Hf$_2$S$_2$SeTe in Pm, monoclinic, nanosheet, 2-layer
functional: r2SCAN+D3(BJ)
calculated direct gap E$_g$,dir: 0.381 eV

(010)-oriented In$_2$GaAlSb$_4$ surface in Cm, monoclinic, slab thickness = 4.5 Å
functional: r2SCAN+D3(BJ)
calculated direct gap E$_g$,dir: 1.651 eV

YTeCl in P63mc, (11-20) surface, 6.4 Å film
functional: PBEsol
calculated direct gap E$_g$,dir: 1.553 eV

Pt4O4SeS3 in P3m1, sheet, 1 layer
functional: HSE06@PBE
calculated direct gap E$_g$,dir: 2.341 eV

BaSeS3 in P21/m, (001) surface, 13.6 Å film
functional: PBEsol+D3(BJ)
calculated direct gap E$_g$,dir: 1.018 eV

(100)-oriented Li$_2$CaSiO$_4$ surface in I$\bar{4}$2m, tetragonal, slab thickness = 5.0 Å
functional: BLYP+D3(BJ)
calculated direct gap E$_g$,dir: 3.575 eV

ordered MgCl$_{0.5}$Br$_{1.5}$ in P2/m, monoclinic, nanosheet, 1L nanosheet
functional: HSE06@PBE
calculated direct gap E$_g$,dir: 6.122 eV

(110)-oriented chalcopyrite AgGaS$_2$ surface, slab thickness = 18.0 Å
functional: PBE0@PBE
calculated direct gap E$_g$,dir: 3.295 eV
lab value: bulk AgGaS2 (I-42d): band gap = 2.7 eV

(0001)-oriented 4H-Ge surface in P6$_3$/mmc, hexagonal, film thickness: 6.6 Å, termination: H
functional: r2SCAN+D3(BJ)
calculated direct gap E$_g$,dir: 1.105 eV

(11$\bar{2}$0)-oriented Cd$_2$PI surface in P3m1, trigonal, slab thickness = 8.7 Å
functional: PBE0@PBE
calculated direct gap E$_g$,dir: 2.792 eV

(11$\bar{2}$0)-oriented ordered ZnS$_{0.5}$Te$_{0.5}$ surface in R3m, rhombohedral, slab thickness = 8.1 Å
functional: HSE06@PBE
calculated direct gap E$_g$,dir: 2.750 eV

(11$\bar{2}$0)-oriented wurtzite AlN surface, slab thickness = 6.3 Å
functional: HSE06@PBE
calculated direct gap E$_g$,dir: 4.023 eV
lab value: bulk AlN (wurtzite, P63mc): band gap = 6.28 eV (300 K)